## Ru (space group P63/mmc), N migration by the interstitial mechanism, at the highest saddle for diffusion in three dimensions, N next to 3 Ru
r2SCAN meta-GGA results
shortest nitrogen-ruthenium distance: 1.84 Å
d(N–nearest ideal Ru site): 1.55 Å
N jump distance: 1.62 Å